Simulation summary

With LAK, we obtain for Nb1 O8 Sc1 Ta1 Y1 (space group #3) (-1.2% strain applied along the [001] axis) a mean electron effective mass of 2.16 electron masses.

Calculations on In2 S1 Se1 (space group #187) with PBE+D3(BJ) yield a mean electron effective mass of 0.10 electron masses.

Calculations on K2 Nb1 O6 Ta1 (space group #160) (under biaxial strain of -1.5% in the (0001) plane) with rev-vdW-DF2 yield a mean electron effective mass of 0.44 electron masses.

Calculations on ZnS (space group P63mc) with PBE yield a mean electron effective mass of 0.17 electron masses. When ZnS (phase not stated) is measured, the electron mass is 0.28 m_e (at Γ).

With PBE, we obtain for C1 S1 Sc2 (space group #156) a mean electron effective mass of 1.22 electron masses.

Calculations on Cl3 Cu4 I1 (space group #215) with PBEsol yield a mean electron effective mass of 0.19 electron masses.

With PBE, we obtain for cristobalite-like boron phosphate (-0.5% strain applied along the [100] axis) a mean electron effective mass of 0.58 electron masses.

Calculations on Ba3MgNb2O9 (barium magnesium niobate) (space group #164) (-1.2% strain applied along the [0001] axis) with PBEsol yield a mean electron effective mass of 0.70 electron masses.